When a Tc_Ti center in rutile titanium dioxide (charge -2, spin 3/2, about Cs symmetry, nucleus: Ti with 6 O at 2.00 to 2.03 Å, 3.58 Å from the atom with the most spin) is calculated with HSE06 (remark: hardly checked against measurements for such a metal; this charge is never the stable one; much of the isotropic part may be the PAW potential's error; the orbital term is left out, and may be large), the ⁴⁷Ti hyperfine matrix eigenvalue with the smallest absolute value is 2.86 MHz, the ⁴⁷Ti principal hyperfine coupling constant (intermediate in magnitude) is 6.82 MHz, the principal titanium-47 hyperfine parameter of greatest magnitude is 18.2 MHz and the core-polarization contribution to the ⁴⁷Ti isotropic hyperfine coupling is 16.1 MHz.